## GaAlIn4P2As4 [Cm, no. 8], biaxially strained by -0.75% in the (001) plane
PBEsol results
theoretical band gap: 0.21 eV

## InVO4 [Cmcm]
LDA results
theoretical band gap: 3.22 eV

## Na2KH3F6 [C2/m, no. 12]
PBEsol results
theoretical band gap: 6.81 eV

## Ca10CuAg [I4/mmm], +2.4% biaxial strain in the (110) plane
HSE06 results
theoretical band gap: 0.00 eV